diffusion of the pair of substitutional S and a vacancy on Al sites along the Σ3 (111)[1-10] symmetric tilt grain boundary in CsCl-type RuAl by DFT (PBEsol) (remark: not checked against measurements; the defect's lowest form includes an antisite, and might come apart; not relaxed in its magnetic state) -> E_seg relative to the same defect in bulk RuAl (negative = bound) -1.63 eV
diffusion of the interstitial H along the coincidence interface of RuAl(110) with Ti-terminated TiN(111), lattices matched 13:21 by surface cells, in-plane rotation 11.3°, TiN lattice strained to fit by 1.7% and -1.2% by r2SCAN meta-GGA (remark: this method missed its lab check; an idealized interface) -> E_seg relative to the same defect in bulk RuAl (negative = bound) -0.63 eV